Simulation summary

According to DFT-r2SCAN, Ir2PdAl3 (#123) has a density of 11.53 g/cm³, a mean distance to the nearest neighbour of 2.605 Å, a lattice constant a of 2.928 Å, a lattice constant c of 9.611 Å and a mean distance from the Al site to its first shell of neighbours of 2.742 Å.
At the DFT-r2SCAN level, Au2InGaSe4 (#121) shows a density of 7.118 g/cm³, a mean distance to the nearest neighbour of 2.510 Å, a lattice constant a of 5.860 Å, a lattice constant c of 12.15 Å and a mean distance from the Au site to its 4 nearest neighbours of 2.598 Å.
At the DFT-r2SCAN level, Cu2Ag3 (Immm) shows a density of 9.972 g/cm³, a mean distance to the nearest neighbour of 2.704 Å, a lattice constant a of 2.843 Å, a lattice constant b of 3.658 Å, a lattice constant c of 14.43 Å and a mean distance from the Cu site to its 12 nearest neighbours of 2.761 Å.
At the r2SCAN+D3(BJ) level, Nb4ZrS9Te (P3m1) shows a density of 4.703 g/cm³, a mean distance to the nearest neighbour of 2.513 Å, a lattice constant a of 3.464 Å, a lattice constant c of 29.87 Å and a mean distance from the Nb site to its first shell of neighbours of 2.486 Å.